crystal & symmetry & system & experiment & theory & remark & result \\
\hline
monoclinic In$_{3}$Sn & No. 12 & - & - & r2SCAN, from the Fermi surface & - & mean plasma frequency 9.20 eV \\
rhombohedral CdGaSbTe & No. 160 & carriers: electrons & - & HSE06 with spin-orbit coupling where it matters, at 300 K & - & density-of-states mass of the electrons in HSE06 0.04 mₑ \\
tetragonal AgZn$_{2}$GaS$_{4}$ & No. 121 & - & - & r2SCAN+rVV10 & - & lattice thermal conductivity along a at 300 K by the Boltzmann equation in r2SCAN 4.79 W/(m K); lattice thermal conductivity along b at 300 K by the Boltzmann equation in r2SCAN 4.79 W/(m K); lattice thermal conductivity along c at 300 K by the Boltzmann equation in r2SCAN 4.09 W/(m K); free path beyond which half of the heat is carried at 300 K by the Boltzmann equation in r2SCAN 71.8 nm; mean lattice thermal conductivity with one isotope of each element at 300 K by the Boltzmann equation in r2SCAN 4.63 W/(m K); share of the heat-carrying phonons' scattering that is by four-phonon collisions at 300 K by the Boltzmann equation in r2SCAN 24.9 % \\
tetragonal Al$_{2}$GeTe & No. 122 & - & - & r2SCAN & - & lattice thermal conductivity in its best direction at 300 K by the Boltzmann equation in r2SCAN 22.80 W/(m K) \\
NbRhP & Pnma & - & - & r2SCAN+rVV10 & - & formation energy -0.99 eV per atom \\
Cd4SeS3 & R3m & - & - & r2SCAN & - & magnetic moment 0.00 μB per atom \\
hexagonal Ti$_{2}$IrGa$_{3}$ & No. 194 & - & - & r2SCAN & - & formation energy -0.65 eV per atom \\
tetragonal BaSm$_{2}$PtO$_{5}$ & No. 127 & - & - & PBEsol, with HSE06's band energies & - & acoustic phonons' share of the electrons' resistance, to the nearest 5% 5 %; momentum relaxation time of electrons 11 fs; electron mobility from full matrix elements, along the best axis 29 cm²/(V s); size of the Seebeck coefficient with 10¹⁸ electrons per cm³, by that model 460 μV/K; electrons' density-of-states mass on HSE06's bands 1.11 mₑ; electron mobility in the basal plane, where the crystal is tetragonal, trigonal or hexagonal 29 cm²/(V s) \\
beta-Ga2O3 & C2/m & - & - & r2SCAN & - & Debye mean of the sound speeds 4.04 km/s; highest sound speed in any direction 7.77 km/s; lowest sound speed in any direction 2.83 km/s; acoustic impedance of a polycrystal 41.3 MRayl; least lattice thermal conductivity at 300 K by Cahill's model 1.32 W/(m K) \\
Th3Mn & Cmcm & (010) surface & - & r2SCAN & - & surface energy 0.96 J/m² \\
SnS2 & R-3m & - & - & a model fitted to full electron-phonon transport (PBEsol, on bands fitted to HSE06's) & not converged & best power factor with electrons, as a mean over directions, by a model fitted to full matrix elements 9.2 μW/(cm K²) \\
ZrTi2N4 & Cmcm & (011) surface & - & r2SCAN & - & surface energy 1.91 J/m² \\
Mn2CrSbO6 & R3 & temperature: 300, mass of: Mn, mass: 220.0 & - & Boltzmann equation in the hybrid HSE06, with Mn's mass set to 220 & without scattering by spins & mean lattice thermal conductivity at 300 K by the Boltzmann equation in HSE06, with one element's mass changed 6.82 W/(m K); lattice thermal conductivity in its best direction at 300 K by the Boltzmann equation in HSE06, with one element's mass changed 7.34 W/(m K); lattice thermal conductivity in its worst direction at 300 K by the Boltzmann equation in HSE06, with one element's mass changed 5.78 W/(m K); ratio of the best direction's lattice thermal conductivity to the worst's at 300 K by the Boltzmann equation in HSE06, with one element's mass changed 1.27; mean lattice thermal conductivity with one isotope of each element at 300 K by the Boltzmann equation in HSE06, with one element's mass changed 6.83 W/(m K); lattice thermal conductivity along a at 300 K by the Boltzmann equation in HSE06, with one element's mass changed 7.34 W/(m K) \\
triclinic ordered TiSn$_{0.125}$Si$_{0.875}$ & No. 2 & - & - & r2SCAN, Reuss's bound at 300 K & - & Reuss bulk modulus at 300 K by r2SCAN 138.5 GPa \\
La2NiMnO6 & P21/c & - & - & r2SCAN & - & density 6.99 g/cm³; energy above competing phases -45 meV/atom; cohesive energy 6.12 eV/atom \\
orthorhombic Nb$_{3}$C & No. 59 & - & - & r2SCAN & - & density 7.89 g/cm³; energy above competing phases 81 meV/atom; cohesive energy 7.09 eV/atom; states at Fermi level 0.46 per eV per atom \\
Ca2W3O8 & Cm & - & - & r2SCAN+U & - & magnetic moment 0.00 μB per atom \\
monoclinic Al$_{2}$Se$_{3}$ (dialuminum triselenide) & No. 9 & - & density 3.91 g/cm³ (monoclinic); Al2Se3 (phase not stated): cohesive energy 3.93 eV per atom (heats of formation) & r2SCAN & - & density 3.81 g/cm³; energy above competing phases -44 meV/atom; cohesive energy 3.96 eV/atom \\
tetragonal SrTe$_{3}$O$_{8}$ & No. 84 & - & - & r2SCAN+rVV10 & - & formation energy -1.63 eV per atom \\
In3Se2S2 & C2/m & - & - & Meep, on r2SCAN+rVV10 & - & contrast of the mask's dense lines 94.9 %; mask's difference in best focus between two pitches 7.1 nm \\
Zr4Co7Si6 & Im-3m & - & - & r2SCAN & - & volume 13.4 Å³ per atom \\
tetragonal Zn$_{3}$MnFe$_{8}$O$_{16}$ & No. 115 & - & - & HSE06, on the structure from r2SCAN+U & - & electronic permittivity 4.90 \\
orthorhombic magnesium germanium nitride & - & (110) facet & - & r2SCAN & may be polar & surface energy 2.10 J/m² \\
tetragonal ordered Ga$_{0.5}$Al$_{0.5}$Sb & No. 115 & - & - & DD-RSH-CAM with spin-orbit coupling & - & computed excess of the least direct gap over the band gap by DD-RSH-CAM 0.17 eV \\